Computed values

Zr₈MnNi (space group C2/m, #12), uniaxial [010] strain of -0.75%
functional: DFT (LDA)
computed bandgap: 0.00 eV

CaAuGa (space group Pnma, #62), shear strain of +1.8% between the [001] and [100] directions
functional: DFT (r2SCAN)
nearest-neighbor distance averaged over all atoms: 2.785 angstrom
min. Ca–1NN distance: 3.064 angstrom
distance from Ca to its farthest first-shell neighbor: 3.829 angstrom

A15 Cr₃Rh, +0.5% (001) biaxial strain
functional: r2SCAN+SOC
electronic density of states near the Fermi level (within about 0.2 eV): 1.502 states/eV per atom
strain-induced change in total energy: 0.989 meV per atom
mean in-plane stress (negative in compression): 2.576 GPa

SnGeO4 (space group Cmmm), +1.2% biaxial strain in the (100) plane
functional: GW (G0W0@HSE06)
computed bandgap: 3.48 eV

Ni₄ZnGaN₂ (space group P6̄m2, #187)
functional: hybrid DFT (HSE06)
E_f: 0.24 eV per atom

CoNiPt₂ (space group P6̄m2, #187)
functional: PBEsol+DMFT
computed bandgap: 0.00 eV

Ca5Ga4Pb (space group P4/mmm)
functional: vdW-DF3-opt1
computed bandgap: 0.00 eV

Ni₁₂AlP₃ (space group P4/mmm, #123), under 6 GPa pressure
functional: DFT (r2SCAN)
a-axis lattice constant: 3.443 angstrom
c: 13.77 angstrom
D_calc: 8.383 g/cm3
nearest-neighbor distance averaged over all atoms: 2.388 angstrom
min. P–1NN distance: 2.348 angstrom
distance from P to its farthest first-shell neighbor: 2.483 angstrom

Ag₂CeN₂ (space group P3̄m1, #164)
functional: TM
E_f: -0.27 eV per atom

ordered In₀.₁Ga₀.₁Al₀.₈As₀.₄P₀.₆ (space group Pm, #6)
functional: hybrid DFT (HSE06)
a-axis lattice constant: 6.853 angstrom
unit-cell edge length b: 3.952 angstrom
c: 16.30 angstrom
D_calc: 3.365 g/cm3
nearest-neighbor distance averaged over all atoms: 2.394 angstrom
angle between the a and c axes of the conventional cell: 98.10 degrees

La₂SnBr₂ (space group R3̄m, #166)
functional: optPBE-vdW
computed direct band gap: 0.501 eV

TiZr₂Cu (space group P4mm, #99)
functional: PET-MAD-S 1.6 (machine-learned potential)
atomic volume: 18.7 Å³ per atom

MnAu₃Ga (space group P2₁/m, #11)
functional: SevenNet-0 (machine-learned potential)
remark: without LO-TO splitting
highest phonon wavenumber at q = 0 (without LO–TO splitting): 157 cm^-1

Al₂Se₃ (space group C2/c, #15)
functional: PBE0
computed bandgap: 1.56 eV
experiment: Al2Se3 (wurtzite, P63mc): band gap = 3.1 eV (298 K)

Lu2CCl2 (space group R-3m), -1% uniaxial strain along [1-100]
functional: PBEsol+D3(BJ)
computed bandgap: 0.70 eV

Cs₂MnF₂Br₄ (space group I4/mmm, #139), cell parameters taken from Cs₂MnF₂Cl₄
functional: hybrid DFT (HSE06)
maximum site-projected spin moment: 3.230 μB